First-principles data

Q: What does DFT-r2SCAN give for ScZr2N3 (space group Immm)?
A: The interband part of Im ε(ω) at a photon energy of 0.5 eV is 5.5, the interband part of Im ε(ω) at a photon energy of 0.75 eV is 12, the interband part of Im ε(ω) at a photon energy of 1 eV is 20, the interband part of Im ε(ω) at a photon energy of 1.25 eV is 5.6, the interband part of Im ε(ω) at a photon energy of 1.5 eV is 2.5 and the interband part of Im ε(ω) at a photon energy of 2 eV is 0.80.